{"compound": "LiAcFeH6", "space_group": "P3m1, No. 156", "method": "GGA-PBEsol", "remark": "without LO-TO splitting", "highest phonon wavenumber at q = 0 (without LO–TO splitting) [cm⁻¹]": 1810}